DFT results

When an In atom (bonded to 5 O; to 6 O without the defect; 2.59 Å from the defect) at an O vacancy holding one H (charge -1; as H on metal; the missing O was bonded to 3 In and 1 Ga; nearest metals Ga at 1.3 Å, In at 1.7 Å, In at 2.6 Å, In at 2.6 Å and In at 3.7 Å) in a-In-Ga-O (cation ratio In:Ga = 3:1) is calculated with DFT (r2SCAN) (remark: not checked against measurements; a learned potential made the glass; metals trap two of the electrons, and in HSE06 such forms are almost never as stable as charge +1; without the cell's charged background, about 0.2 eV higher per unit of positive charge; with the core hole its sign may differ), the initial-state In 1s binding energy relative to the average for indium in the defect-free film is 0.15 eV and the initial-state chemical shift of the In 1s XPS binding energy from the same atom's defect-free value is 0.07 eV.
We ran scalar-relativistic r2SCAN on an isolated Co⁰–Mo⁰ atom pair (μ < 0 if Mo is δ−, lowest-energy electronic solution found) and found that its dipole at 1.2 Å internuclear separation is 2.21 D, its dipole at 1.3 Å internuclear separation is 1.11 D, its dipole at 1.4 Å internuclear separation is 1.13 D, its dipole at 1.5 Å internuclear separation is 1.16 D, its dipole at 1.6 Å internuclear separation is 1.18 D and its dipole at 1.8 Å internuclear separation is 1.26 D.
We ran r2SCAN+rVV10 on the Sn_Te defect in 2H-MoTe2 and found that its number of unpaired electrons in the 0 charge state is 0.0, its number of unpaired electrons in the -1 charge state is 1, its number of unpaired electrons in the -2 charge state is 0.0 and its on-site magnetic moment of Sn in the -1 charge state, integrated over the PAW sphere is 0.23 μB.
When a surface Si atom (bonded to H, Si and Ge, and to C of the adsorbate; 0.1 Å below the adsorbate-free surface's top heavy atom) beside intact adsorbed 1,3-dimethylimidazol-2-ylidene on (2×1)-reconstructed Si0.5Ge0.5(100) with each dimer atom capped by a single H (coverage 0.82 × 10¹⁴ cm⁻²) is calculated with PBEsol ΔSCF on r2SCAN+rVV10 geometries (remark: one random arrangement of the alloy; at best metastable, as a reacted form is lower; a bond of the surface opens), the Si 2p3/2 core-level binding energy (CLBE, from the surface's pre-adsorption vacuum level, aligned to one measured peak) is 104.92 eV and the silicon 2p3/2 core-electron binding energy shift (ΔCEBE) from the same level in the substrate is 0.84 eV.
We ran DFT (r2SCAN) on an In atom (neighbours O at 2.13, 2.24, 2.24, 2.24 and 2.36 Å; H at 1.78 Å; nearest metal In at 3.16 Å; 1.78 Å from the defect) at an O vacancy holding two H (charge 0; as two H on metals; the missing O was bonded to 4 In; nearest metals In at 1.8 Å, In at 2.4 Å, In at 2.5 Å, In at 3.1 Å and In at 3.7 Å) in amorphous In2O3 (a-In2O3) (remark: not checked against measurements; a learned potential made the glass; with the core hole its sign may differ) and found that its initial-state In 1s binding energy relative to the average for indium in the defect-free film is -0.12 eV and its initial-state chemical shift of the In 1s XPS binding energy from the same atom's defect-free value is -0.14 eV.
We ran DFT (r2SCAN) on P replacing Mo at the coherent twin interface with (112) twin plane in Mo in Im-3m and found that its net atomic charge of P from Bader analysis, site nearest the fault plane is -1.04 e, its d_min(P–X) at the site nearest the fault plane, X = any neighboring atom is 2.68 angstrom, its Bader charge on P in the bulk-like region far from the fault is -1.04 e, its nearest-neighbor distance of P far from the fault is 2.707 angstrom and its relaxation volume far from the fault is -4.2 Å3.
When orthorhombic V2C (r2SCAN cell and atomic positions, with b > c > a) is calculated with LAK + Boltzmann transport with a constant mean free path (remark: the same calculation in r2SCAN missed its lab check), the nH(295 K) from the magnitude of the mean Hall coefficient is 1.16 ×10²² cm⁻³ and the μH/λ at 295 K (mean free path λ in nm) is 2.65 cm²/Vs.
We ran DFT (r2SCAN) on a Ga atom (bonded to 4 O at 1.83 to 1.92 Å) (the higher in coupling of 2 such) in a-Ga-Zn-O (cation ratio Ga:Zn = 2:1) (pristine, quenched model 1) (remark: such values missed their lab check; a learned potential made the glass; the sign means little, as η is near 1) and found that its ⁷¹Ga QCC (C_Q) is 15.7 MHz and its quadrupolar asymmetry parameter ηQ is 0.98.
When Pca2₁ HfO2 with 3.12% Mg on cation sites, compensated by vacancies on 1.56% of O sites (zero stress, one Hf31MgO63 SQS supercell, coherent switching, oxygen moving across the cation planes, Pbcm pathway) is calculated with DFT (r2SCAN) (remark: not checked against measurements), the activation barrier for ferroelectric switching is 171.7 meV per formula unit, the total energy change on polarization reversal with the dopant configuration frozen is 0.0 meV per formula unit and the ferroelectric polarization Ps along c, half of the total reversal 2P_s is 68.0 μC cm⁻².
We ran HSE06 + Boltzmann transport with a constant relaxation time on Ta3B2 in P4/mbm (relaxed using the r2SCAN functional) (remark: the same calculation in r2SCAN missed its lab check on Hall coefficients for a constant mean free path) and found that its low-field ordinary Hall constant at 295 K for a field applied along the a direction (positive if hole-like) is 1.64 ×10⁻¹⁰ m³/C, its low-field ordinary Hall coeff. (295 K, B ∥ c, n-type negative) is 5.19 ×10⁻¹⁰ m³/C and its orientation-averaged normal Hall coefficient at 295 K (low field, negative for n-type conduction) is 2.83 ×10⁻¹⁰ m³/C.
When polar orthorhombic (Pca21) ZrO2 with Y on 12.5% of the cation sites and compensating vacancies on 3.12% of the O sites (stress-free, one quasi-random Zr28Y4O62 cell) is calculated with r2SCAN+rVV10 (remark: a more distorted form of the stress-free polar phase is lower), the CN_eff(Y) is 6.8, the mean bond length at Y sites is 2.296 angstrom, the CN_eff(Zr) is 6.5, the mean bond length at Zr sites is 2.137 angstrom, the CN_eff(O) is 3.3 and the mean bond length at O sites is 2.149 angstrom.
We ran PBE0-D3(BJ) on r2SCAN+rVV10 geometries on the reaction Si-C + NH3 → Si-NH2 + H-C of one molecule with one Si-C bond in amorphous SiCN:H dielectric whose H atomic fraction is 21% (represented by Si46N32C26H28) (local geometry of one 1.96 Å bond selected for an energetically low transition state: target Si linked to 1 H and 3 C, outgoing C to 4 Si with back bonds at 87°, 99° and 117° to the reacting bond) (remark: not checked against measurements; the glass is a bond-switching model; this glass's gap and easiest reactions may be those of defects) and found that its energy of the molecular precursor state relative to the gas-phase molecule plus the empty glass is -0.36 eV.
When a substitutional nitrogen impurity (N_O) in low-density (4.75 g cm⁻³) amorphous InGaZnO4 (Fermi level at the conduction band edge, reference states ½N2 and ½O2, oxygen site with original nearest neighbors Ga (1.82 Å) and In (2.15, 2.16 Å)) is calculated with HSE06 (relaxed in HSE06) (remark: a learned potential made the glass; not checked against measurements, and a related check on crystals missed; one site in one model), the energy required to form the defect in charge state +1 is 6.44 eV, the energy required to form the defect in charge state 0 is 4.57 eV and the energy required to form the defect in charge state -1 is 3.74 eV.
When the reaction Ir(Me-amd)* + H* → Ir* + HMe-amd* on Ir(111) (HMe-amd: N,N'-dimethylacetamidine, Me-amd: N,N'-dimethylacetamidinate) is calculated with RPBE//rev-vdW-DF2 (remark: this method puts whole depositions too far uphill), the energy of reaction with all species adsorbed separately is 1.26 eV.
When the aqueous cleavage of the Ge-Si bond of Ge(SiH3)(OH)2-SiH3 (a cluster model of SiGe) by OH⁻ (3 further explicit waters, etchant at 1 mol/L, associative path) is calculated with ωB97M-V/SMD//B3LYP-D4 (remark: this method missed its lab check), the electronic energy of the product complex relative to the isolated reactants is -78.6 kJ mol⁻¹.
When the aqueous reaction H2O + H6O5Si3 (SMILES O[Si]1(O)O[SiH2]O[SiH2]O1) → Si(OH)3(OSiH2OSiH2OH) (undissociated molecules at 1 mol/L in pure water, no explicit solvent) is calculated with DLPNO-CCSD(T)/CBS//B3LYP-D4 plus ωB97M-V/SMD solvation (remark: checked against only a few measurements), the ΔG of reaction (25 °C) is 15.5 kJ mol⁻¹.
When the reaction HCl* → Cl* + H* on Co/Si-terminated CoSi(100) precovered with 8.5 Cl per nm² (in-plane cell area 1.17 nm²) is calculated with harmonic transition-state theory on rev-vdW-DF2 (remark: this method missed its lab check on clean surfaces' barriers; the surface itself rearranges), the decadic logarithm of the forward rate coefficient in s⁻¹ at 200 °C is 3.4, the decadic logarithm of the forward rate coefficient in s⁻¹ at 300 °C is 4.8, the decadic logarithm of the forward rate coefficient in s⁻¹ at 400 °C is 5.7 and the log10 of the probability of reaction per impinging gas molecule at 300 °C, provided the layer does not block it is -7.6.
We ran r2SCAN on r2SCAN+rVV10 geometries on the Ti-site Sc dopant at a head-to-tail 90° domain wall on the (101) plane of tetragonal PbTiO3 (charge state -1, defect at fractional coordinates (0.5, 0.5, 0.5) of the nonpolar parent cell, one defect per 89 Å² of domain wall) (remark: not checked against measurements; a lower bound) and found that its Eb of the pristine domain wall (same wall area) is 0.047 eV.
When the ligand transfer O* + SO2Cl2 → O-SO2Cl* + Cl*, which hands Cl to a top Mo atom (originally bonded to 6 O) on unmodified α-MoO3(010) surface (surface area of 1.29 nm² per cell) is calculated with transition-state theory on HSE06-D3(BJ)//r2SCAN+rVV10 (remark: not checked against measurements; a lower path may exist; the slab may be too thin), the log10(rate/s⁻¹) per free site, from the gas at 1 Torr and 150 °C is -28.7, the log10(rate/s⁻¹) per free site, from the gas at 1 Torr and 250 °C is -23.1, the log10(rate/s⁻¹) per free site, from the gas at 1 Torr and 350 °C is -19.2, the log10 k_ads→TS (s⁻¹) at 150 °C, adsorbed state as reactant is -21.3, the log10 k_ads→TS (s⁻¹) at 250 °C, adsorbed state as reactant is -14.9 and the log10 k_ads→TS (s⁻¹) at 350 °C, adsorbed state as reactant is -10.6.
When MoNi3 in Pmmn (top-surface normal (100), J in the surface plane, J ⊥ [001], single crystal, p = 0, b > a setting) is calculated with r2SCAN + a Boltzmann size-effect model (remark: not checked against measurements; its bulk resistivity comes from a calculation that missed its lab check), the ρ_film (5 nm, 295 K) is 12.9 μΩ-cm, the ρ_film (10 nm, 295 K) is 11.5 μΩ-cm and the ρ_film (20 nm, 295 K) is 10.7 μΩ-cm.
When the Fe_Ga defect in GaP (dopant-favourable growth limit, (Δμ_Fe, Δμ_Ga) = (-0.09, -0.25) eV with respect to the elements) is calculated with r2SCAN with HSE06 band edges (remark: the defect may not keep this charge in a larger cell; not checked against measurements), the formation energy E_f of the defect with charge +1 for a Fermi level at the top of the valence band is 1.50 eV.
We ran DFT (r2SCAN) on the Cu_i defect in Si (ground-state configuration in each charge state) and found that its triply degenerate eigenvalue of the elastic dipole tensor (q = 0, > 0 for dilatation of the crystal) is 2.5 eV.
We ran r2SCAN+rVV10 on Pca2₁ ZrO2 with 6.25% Ga on cation sites, compensated by vacancies on 1.56% of O sites ((001)-oriented film at 0% biaxial strain, single Zr30Ga2O63 special quasirandom structure) and found that its CN_eff(Ga) is 4.9, its mean bond length at Ga sites is 1.959 angstrom, its CN_eff(Zr) is 6.6, its mean bond length at Zr sites is 2.139 angstrom, its CN_eff(O) is 3.3 and its mean bond length at O sites is 2.127 angstrom.
When the reaction Zn(OCH3)* + Cl* + CH3OH(g) → Zn(OCH3)2* + HCl(g) at a top Zn atom (originally bonded to 4 Cl) on (100) facet of δ-ZnCl2 (surface area of 1.82 nm² per cell) is calculated with ωB97M-V//r2SCAN+rVV10 (remark: not checked against measurements), the reaction energy of the ligand uptake step is 0.56 eV.
We ran r2SCAN-D4//ωB97X-D3(BJ) on the initial complex formed between AlH(CH3)2 and N2H4 in the gas phase before protolytic cleavage to Al(NH2NH)(CH3)2 and H2 (singlet state) (remark: not checked against measurements) and found that its enthalpy change from the free reactants at 298 K is -114.3 kJ mol⁻¹.
We ran HSE06 on r2SCAN geometries on an O atom (bonded to 1 In and 3 Zn; 3.86 Å from the defect) at interstitial H (charge -1; as a hydroxyl; nearest metals Ga at 2.5 Å, In at 2.5 Å, In at 2.6 Å, In at 2.7 Å and Zn at 2.8 Å) in amorphous InGaZnO_x (In/Ga/Zn molar ratio 1/1/4) (remark: such values missed their lab check; a learned potential made the glass; it may ionize in a larger cell; metals trap two of the electrons, and in HSE06 such forms are almost never as stable as charge +1; includes a lasting rearrangement of the glass) and found that its ¹⁷O C_Q is 2.52 MHz.
We ran r2SCAN-D4/SMD//B3LYP-D4 on the aqueous cleavage of the Si-C bond of SiF3-CH3 (a cluster model of a low-k organosilicate) by HF2⁻ (4 further explicit waters, etchant at 1 mol/L, associative path) (remark: this method missed its lab check) and found that its G(reactant complex) − G(separated reactants) at 25 °C is 26.2 kJ mol⁻¹, its activation free energy from the separated reactants to the first transition state (Si–F bond formation) at 25 °C is 35.3 kJ mol⁻¹, its Gibbs free energy of the first intermediate (adduct) relative to the separated reactants at 25 °C is -1.0 kJ mol⁻¹, its G_rel of the second TS (H transfer and Si–F bond formation, 25 °C, zero at the isolated reactants) is 23.4 kJ mol⁻¹, its free energy of intermediate 2 (an adduct) with respect to the isolated reactants at 25 °C is 18.7 kJ mol⁻¹ and its Gibbs energy of the third transition state relative to the separated reactants (Si-C breaks and 3 H transfers, 25 °C) is 93.3 kJ/mol.
We ran r2SCAN-D4//ωB97X-D3(BJ) on Fe(CO)(NO)⁻ formation through loss of neutral CO in DEA to gaseous Fe(CO)2(NO) (remark: not checked against measurements) and found that its thermochemical threshold Eth(0 K) is 0.69 eV.
When the etch step *AlF + HF(g) → *AlF-F + H (on 1 O) (HF splitting its H-F bond; once the site has reacted with 1 HF) on unmodified α-Al2O3(0001) surface (surface area of 1.37 nm² per cell) is calculated with transition-state theory on RPBE//r2SCAN+rVV10 (remark: not checked against measurements; a barrierless path may exist), the log10(rate/s⁻¹) per free site, from the gas at 1 Torr and 250 °C is -1.1, the log10(rate/s⁻¹) per free site, from the gas at 1 Torr and 600 °C is 0.0, the log10 k_ads→TS (s⁻¹) at 25 °C, adsorbed state as reactant is 1.1, the log10 k_ads→TS (s⁻¹) at 250 °C, adsorbed state as reactant is 5.6 and the log10 k_ads→TS (s⁻¹) at 600 °C, adsorbed state as reactant is 8.0.
We ran hybrid DFT (HSE06) on yttrium-doped wurtzite AlN (50% of cation sites) (stress-free, Al24Y24N48 SQS supercell, one configuration) (remark: this method missed its lab check) and found that its theoretical energy band gap (counting any defect levels) is 3.39 eV.
We ran ωB97M-V/C-PCM//B3LYP-D4 on the aqueous cleavage of the In-O bond of In(OH)2(H2O)-OZn(OH)(H2O)2 (a cluster model of an oxide of In, Ga, Zn or Sn, such as IGZO or ITO) by H2O2 (keeping its O-O bond) (3 further explicit waters, etchant at 1 mol/L, a path on which the metal first binds the new group) (remark: this method missed its lab check; includes the metal's uptake of water; the metal may hold too few waters; forms with a further bridge, which can be much lower, were left out) and found that its relative Gibbs energy of IM3 (bond unbroken, new non-aqua ligand on the metal center, separated reactants = 0, 25 °C) is 18.2 kJ mol⁻¹, its Gibbs free energy change at 25 °C on going from the separated reactants to transition state 4 (breaking of the In-O bond) is 37.2 kJ mol⁻¹ and its Gibbs free energy of the product complex relative to the separated reactants at 25 °C is 16.2 kJ mol⁻¹.
We ran r2SCAN+rVV10 on a freestanding (-101)-oriented monoclinic HfO2 (P21/c) thin film with a thickness of 8 cation layers (relaxed in-plane lattice parameters, as-cut surface areas, clean surfaces) (remark: not checked against measurements; the k-mesh can miss a band edge) and found that its electron affinity (EA) based on the bulk conduction band edge, averaged over the top and bottom surfaces is 2.56 eV.